InGaZnO4 (amorphous, quench rate = 270 K/ps), O atom (bonded to 3 In and 1 Zn at 2.05 to 2.45 Å), quenched sample no. 6, free of defects by HSE06 on r²SCAN geometries (remark: such values missed their lab check; a learned potential made the glass) → ¹⁷O quadrupole coupling C_Q (eQV_zz/h) 2.50 MHz